formula	space group	system	method	calculated band gap [eV]	measured
ordered Ge0.5Si0.5O2	P-6m2	-	HSE06@PBE	5.8	-
Sr2AlTaO6 (strontium aluminum tantalate)	I4/m	-	DFT (PBEsol)	3.6	-
ordered Ge0.3Si0.7	Imm2	at 4 GPa	DFT (PBEsol)	0.3	Ge0.3Si0.7 (alloy, amorphous): optical gap 1.5 eV (film, hydrogenated (a-SiGe:H), Tauc plot)
ZnMg2N2	P-3m1	-	hybrid DFT (HSE06)	1.7	-